First-principles data

DFT (r2SCAN) predicts that hcp Ru [P63/mmc] has an electronic density of states near the Fermi level (within about 0.2 eV) of 0.777 states/eV per atom and an avg. Fermi velocity vF of 6.798 10⁵ m/s. WC predicts that rhombohedral Sn2V3Nb3 [R32] has an electronic density of states near the Fermi level (within about 0.2 eV) of 1.366 states/eV per atom. PBE+D3(BJ) gives trigonal VTiS3Se [P3m1] (lattice parameters set to TiMoS3Se values) an electronic density of states near the Fermi level (within about 0.2 eV) of 0.379 states/eV per atom, a spin polarization ratio near the Fermi energy of -36.70 % and a max. atomic spin moment ms of 0.776 μ_B. DFT (PBE) predicts that hexagonal Nb3Hf2N5 [P-6m2] has an electronic density of states near the Fermi level (within about 0.2 eV) of 0.343 states/eV per atom. DFT (PBEsol) predicts that Ru2PtNi [P3m1] (-1% biaxial strain in the (0001) plane) (remark: doubtful: the average over energy may be far from the value at the Fermi level itself, and can even change the other way) has an electronic density of states near the Fermi level (within about 0.2 eV) of 1.314 states/eV per atom. DFT (LDA) predicts that monoclinic cobalt monogermanide (+2.4% isotropic strain within the (001) plane) has an electronic density of states near the Fermi level (within about 0.2 eV) of 0.613 states/eV per atom. In experiments on FePd (CuAuI type, P4/mmm) at ambient pressure, the ordered moment is 2.85 μB (for Fe). DFT (PBEsol) gives cubic iron palladium [Pm-3m] (under 1.5 GPa pressure) (remark: not the ground state) an electronic density of states near the Fermi level (within about 0.2 eV) of 1.422 states/eV per atom, an avg. Fermi velocity vF of 2.783 10⁵ m/s, a spin polarization ratio near the Fermi energy of -85.91 % and a max. atomic spin moment ms of 3.040 μ_B. vdW-DF-cx predicts that Co4InBi [P-6m2] (at 6 GPa) has an electronic density of states near the Fermi level (within about 0.2 eV) of 1.517 states/eV per atom, a spin polarization ratio near the Fermi energy of -53.10 % and a max. atomic spin moment ms of 0.955 μ_B. DFT (r2SCAN) gives monoclinic InCo2As [P21] (lattice parameters set to Co2InSb values) (remark: doubtful: the average over energy may be far from the value at the Fermi level itself, and can even change the other way) an electronic density of states near the Fermi level (within about 0.2 eV) of 0.486 states/eV per atom. DFT (PBE) gives orthorhombic tungsten phosphide (+2.25% isotropic strain within the (001) plane) an electronic density of states near the Fermi level (within about 0.2 eV) of 0.455 states/eV per atom, a strain energy of 13.06 meV/atom and a mean biaxial stress (tension positive) of 6.138 GPa. DFT (r2SCAN) gives tetragonal Ni2GeSi [P4/mmm] an electronic density of states near the Fermi level (within about 0.2 eV) of 0.544 states/eV per atom and an avg. Fermi velocity vF of 5.299 10⁵ m/s. PW91 gives trigonal MoHfN2 [P-3m1] an electronic density of states near the Fermi level (within about 0.2 eV) of 0.285 states/eV per atom. TPSS gives Zn2LaTaN4 [I-4m2] (at 6 GPa) an electronic density of states near the Fermi level (within about 0.2 eV) of 0.019 states/eV per atom. DFT (PBE) gives CaAgNiP2 [I-4m2] an electronic density of states near the Fermi level (within about 0.2 eV) of 0.262 states/eV per atom. DFT (PBEsol) predicts that orthorhombic Pt2Co3Fe3 [Pmmm] (under uniaxial strain of +2.25% in the [100] direction, other dimensions fixed) has an electronic density of states near the Fermi level (within about 0.2 eV) of 0.987 states/eV per atom, a spin polarization ratio near the Fermi energy of -60.95 % and a max. atomic spin moment ms of 2.817 μ_B. DFT (PBE) gives monoclinic WSnSe4 [P2/m] (under 4 GPa pressure) an electronic density of states near the Fermi level (within about 0.2 eV) of 0.402 states/eV per atom.